Simulation summary

According to rev-vdW-DF2, N atom transfer from adsorbed CH$_3$N to the Al-terminated NiAl(100) surface, leaving CH$_3$* has a C-N distance in the transition state (breaking bond) of 2.07 Å, a magnitude of the transition state's imaginary frequency (rigid slab) of 589 cm-1, a net Bader charge on the adsorbate in the transition state of -2.04 e and a zero-point correction to the forward barrier of -0.15 eV.